Simulation summary

B1 LiCl, element: Li, temperature: 600, vacancies: 2 | PET-MAD, by classical dynamics | log10 of Li's tracer diffusion coefficient (or its upper limit) at 600 K with 2% of its sites empty, in dynamics under a universal potential -6.48 cm²/s | log10 of Li's ionic conductivity (or its upper limit) at 600 K with 2% of its sites empty, in dynamics under a universal potential -1.43 S/cm | activation energy of Li's diffusion with 2% of its sites empty, in dynamics under a universal potential 0.41 eV